{"compound": "V3S4Se2", "space_group": "P-3m1", "system": "+1.5% [11-20] uniaxial strain, lateral dimensions fixed", "method": "LDA", "calculated band-gap energy [eV]": 0.00}
{"compound": "ZrWS4", "space_group": "P-6m2", "system": "(0001)-plane biaxial strain: -1.5%", "method": "GFN1-xTB (tight binding)", "remark": "doubtful: it relaxed to a cell whose proportions differ from the given one's by over 8%", "average DOS within approximately ±0.2 eV of the Fermi level [states/eV per atom]": 0.176, "E(ε) − E(0) [meV/atom]": 5.517, "average in-plane stress (σ_xx + σ_yy)/2 (tensile > 0) [GPa]": -3.164}
{"compound": "LiNiSi2", "space_group": "Cmcm", "method": "MACE-MPA-0 (machine-learned potential)", "remark": "doubtful: it relaxed to a cell whose proportions differ from the given one's by over 8%", "atomic volume [Å3/atom]": 14.6}
{"compound": "chalcopyrite SnBeAs2", "system": "[110] axis strained uniaxially by +0.5%", "method": "PBEsol", "E(ε) − E(0) [meV/atom]": 0.194, "uniaxial stress (tension positive) [GPa]": 0.566}
{"compound": "NbTaN2", "space_group": "P-6m2", "system": "(10-10)-plane biaxial strain: +2.4%", "method": "PBEsol", "c-axis length [Å]": 5.663, "theoretical density [g/cm³]": 11.64, "average nearest-neighbour interatomic distance [Å]": 2.201, "minimum first-shell distance around Ta [Å]": 2.200, "longest Ta–X distance (X = first-shell neighbor) [Å]": 2.228, "lattice strain perpendicular to the (10-10) planes [%]": -1.478}
{"compound": "CsCl-type thorium monoantimonide", "method": "r2SCAN+D3(BJ)-ATM", "average DOS within approximately ±0.2 eV of the Fermi level [states/eV per atom]": 0.908, "average Fermi velocity [10⁵ m/s]": 4.355}
{"compound": "fluorite-type cobalt disilicide", "space_group": "Fm-3m", "system": "shear strain of +4.5% between the [001] and [110] directions", "method": "PET-MAD-S 1.6 (machine-learned potential)", "wavenumber of the lowest-lying optical phonon at the Brillouin zone centre (negative if imaginary) [cm⁻¹]": 294.6}
{"compound": "Ga4PAs2Sb", "space_group": "Amm2", "system": "[010] axis strained uniaxially by +2%", "method": "GFN1-xTB (tight binding)", "atomic volume [Å3/atom]": 25.0}
{"compound": "BiPb2AsS6", "space_group": "C2/m", "method": "PBE", "mean distance d_avg of the 6 nearest atoms from the As site [Å]": 2.456}
{"compound": "TiNbRh4Al2", "space_group": "Pmm2", "method": "PBEsol", "enthalpy of formation [eV atom⁻¹]": -0.63}
{"compound": "InZn2AgSe4", "space_group": "Pm", "system": "(001)-plane biaxial strain: -2.4%", "method": "PET-MAD-S 1.6 (machine-learned potential)", "atomic volume [Å3/atom]": 24.8}
{"compound": "WNbVSi6", "space_group": "P2", "system": "-0.8% uniaxial strain along [001]", "method": "PBE", "atomic volume [Å3/atom]": 13.7}